With DFT (LDA), we obtain for MgCoNi3O8 [R-3m] (+1.5% biaxial strain in the (11-20) plane) a density of states within about 0.4 eV of the Fermi level of 0.696 states/eV per atom.